r2SCAN run on In3Sc4Si [Pmm2, orthorhombic] finished: heat of formation = -0.50 eV/atom
r2SCAN run on CaYRh4 [F-43m] finished: ⟨q_Bader⟩(Ca) = 1.32 e, ⟨q_Bader⟩(Y) = 1.70 e, ⟨q_Bader⟩(Rh) = -0.76 e